{"compound": "(100)-oriented Co2Ge surface", "space_group": "Pnma", "system": "4.9 Å film", "method": "HISS", "remark": "doubtful: it includes the strain energy of another functional's geometry", "surface energy [J m⁻²]": 0.45}
{"compound": "(010)-oriented ZnWO4 surface", "space_group": "P21/c", "system": "9.3 Å film", "method": "WC", "remark": "doubtful: it includes the strain energy of another functional's geometry", "surface energy [J m⁻²]": 0.40}